Computed values

Within MACE-MPA-0+D3(BJ) (machine-learned potential), YAlO3 (Pnma) is found to have a largest normal-mode wavenumber at the simulation cell's Brillouin-zone center of 731.9 cm⁻¹.

Within r2SCAN meta-GGA, normal spinel Mg2O4Sn is found to have a largest normal-mode wavenumber at the simulation cell's Brillouin-zone center of 728.0 cm⁻¹.

Sr2Mg4BiSb3 (Amm2) was studied in HSE06 hybrid DFT, where its largest normal-mode wavenumber at the simulation cell's Brillouin-zone center equals 308.0 cm⁻¹.

Within PET-MAD-S 1.6 (machine-learned potential), Ga2SeS2 (Cm) is found to have a largest normal-mode wavenumber at the simulation cell's Brillouin-zone center of 417.2 cm⁻¹ and a ΔE_mix vs. Cm Ga2S3 and Cm Ga2Se3 of 4.705 meV per atom.

Within DFT (PBEsol), ZnCd3S2Se2 (Cm) is found to have a largest normal-mode wavenumber at the simulation cell's Brillouin-zone center of 283.1 cm⁻¹ and a ΔE_mix vs. Cm Cd2SSe and Cm Zn2SSe of 14.02 meV per atom.

Within DFT (PBEsol), Na2Te (Fm-3m) is found to have a largest normal-mode wavenumber at the simulation cell's Brillouin-zone center of 203.6 cm⁻¹.

Within r2SCAN meta-GGA, In2Al4AsP3Sb2 (C2) is found to have a largest normal-mode wavenumber at the simulation cell's Brillouin-zone center of 392.6 cm⁻¹ and a ΔE_mix vs. Imm2 InAl2P2Sb and Imm2 InAl2As2Sb of 0.436 meV per atom.

Within r2SCAN meta-GGA, Cr3N4Ti (No. 221) (remark: not the ground state; doubtful) is found to have a largest normal-mode wavenumber at the simulation cell's Brillouin-zone center of 529.3 cm⁻¹ and a maximum spin magnetic moment on a single atom of 2.415 μ_B.